{"compound": "Fe3Sn", "space_group": "P6_3/mmc", "method": "HSE06", "density of states within about 0.2 eV of the Fermi level [states/eV per atom]": 0.297, "spin polarisation near the Fermi level [%]": -26.20, "largest spin moment on one atom [μB]": 3.087, "measured": "ordered moment 2.27 μB (D0_19, for Fe, 77 K)"}
{"compound": "ordered In0.5Ga0.5Bi", "space_group": "C2/m", "system": "+2.4% biaxial strain parallel to (001)", "method": "r2SCAN", "density of states within about 0.2 eV of the Fermi level [states/eV per atom]": 0.370, "energy relative to the unstrained cell [meV/atom]": 7.863, "mean in-plane stress, positive in tension [GPa]": 1.717}
{"compound": "HfIrNi", "space_group": "Cmcm", "method": "HSE06", "density of states within about 0.2 eV of the Fermi level [states/eV per atom]": 0.501}
{"compound": "InAu2Sb", "space_group": "P4/mmm", "method": "WC", "density of states within about 0.2 eV of the Fermi level [states/eV per atom]": 0.405, "mean Fermi velocity [10⁵ m/s]": 10.50}
{"compound": "Mn2Co3Sn", "space_group": "P-3m1", "method": "HSE06", "density of states within about 0.2 eV of the Fermi level [states/eV per atom]": 0.459, "spin polarisation near the Fermi level [%]": -44.62, "largest spin moment on one atom [μB]": 3.685}
{"compound": "InBi", "space_group": "Fm-3m", "method": "HSE06", "density of states within about 0.2 eV of the Fermi level [states/eV per atom]": 0.573, "mean Fermi velocity [10⁵ m/s]": 12.03}
{"compound": "Heusler TiRu2Al", "space_group": "Fm-3m", "method": "r2SCAN", "density of states within about 0.2 eV of the Fermi level [states/eV per atom]": 0.882, "mean Fermi velocity [10⁵ m/s]": 3.425, "shear modulus (Hill average) [GPa]": 100.9, "Young's modulus (Hill average) [GPa]": 263.4, "elastic constant C11 [GPa]": 364.4, "elastic constant C12 [GPa]": 156.9}
{"compound": "Fe2PtMnNi4", "space_group": "P4/mmm", "method": "LDA", "density of states within about 0.2 eV of the Fermi level [states/eV per atom]": 1.356, "spin polarisation near the Fermi level [%]": 3.35, "shear modulus (Hill average) [GPa]": 105.9, "Young's modulus (Hill average) [GPa]": 272.2, "elastic constant C11 [GPa]": 282.7, "elastic constant C12 [GPa]": 175.1}
{"compound": "B2 PbTe", "system": "4.5 GPa", "method": "LDA", "density of states within about 0.2 eV of the Fermi level [states/eV per atom]": 0.643, "mean Fermi velocity [10⁵ m/s]": 7.723}
{"compound": "In2GaS", "space_group": "Cmcm", "system": "-1% biaxial strain parallel to (010)", "method": "PBEsol", "density of states within about 0.2 eV of the Fermi level [states/eV per atom]": 0.372, "mean in-plane stress, positive in tension [GPa]": -0.977}
{"compound": "Na5CuN2", "space_group": "I4/mmm", "method": "vdW-DF-C09", "density of states within about 0.2 eV of the Fermi level [states/eV per atom]": 0.411}
{"compound": "ScPt2Cd", "space_group": "Fm-3m", "method": "r²SCAN+SOC", "density of states within about 0.2 eV of the Fermi level [states/eV per atom]": 0.471}
{"compound": "ZrTaSTe3", "space_group": "P3m1", "system": "+3% biaxial strain parallel to (0001)", "method": "r²SCAN+D3(BJ)", "density of states within about 0.2 eV of the Fermi level [states/eV per atom]": 0.646, "energy relative to the unstrained cell [meV/atom]": 16.05, "mean in-plane stress, positive in tension [GPa]": 3.113}
{"compound": "ZrNb3Si2", "space_group": "Fmm2", "method": "r2SCAN", "density of states within about 0.2 eV of the Fermi level [states/eV per atom]": 0.626}
{"compound": "AuAg", "space_group": "P2_1/m", "system": "with the lattice vectors of AuIn", "method": "BLYP", "density of states within about 0.2 eV of the Fermi level [states/eV per atom]": 0.289}
{"compound": "YCo2Al2", "space_group": "I4/mmm", "method": "PBEsol+SOC", "density of states within about 0.2 eV of the Fermi level [states/eV per atom]": 0.867}
{"compound": "La2Ni4CuSi3", "space_group": "P-4m2", "system": "-1% biaxial strain parallel to (110)", "method": "optB88-vdW", "density of states within about 0.2 eV of the Fermi level [states/eV per atom]": 0.684}
{"compound": "TiSnPtSe6", "space_group": "P3m1", "method": "LDA", "density of states within about 0.2 eV of the Fermi level [states/eV per atom]": 0.219}
{"compound": "ordered Mo0.5W0.5SiC2", "space_group": "P3m1", "method": "WC", "density of states within about 0.2 eV of the Fermi level [states/eV per atom]": 0.455}
{"compound": "Co5Ga3", "space_group": "Cmmm", "method": "PBEsol", "density of states within about 0.2 eV of the Fermi level [states/eV per atom]": 1.081, "spin polarisation near the Fermi level [%]": -40.53, "largest spin moment on one atom [μB]": 1.653}
{"compound": "NbFe2B4", "space_group": "Immm", "method": "BEEF-vdW", "density of states within about 0.2 eV of the Fermi level [states/eV per atom]": 0.578, "spin polarisation near the Fermi level [%]": -59.58, "largest spin moment on one atom [μB]": 1.056}
{"compound": "La2FeGaC", "space_group": "P4/mmm", "system": "on the lattice of Sc2FeGaC", "method": "r2SCAN", "density of states within about 0.2 eV of the Fermi level [states/eV per atom]": 0.630, "spin polarisation near the Fermi level [%]": 6.77, "largest spin moment on one atom [μB]": 0.867}
{"compound": "Ce2FeO4", "space_group": "I4/mmm", "method": "PBEsol+SOC", "density of states within about 0.2 eV of the Fermi level [states/eV per atom]": 1.500, "largest spin moment on one atom [μB]": 2.254, "largest orbital moment on one atom, in size [μB]": 0.296}
{"compound": "Cs2RbNbOF5", "space_group": "I4mm", "method": "LDA", "density of states within about 0.2 eV of the Fermi level [states/eV per atom]": 0.536}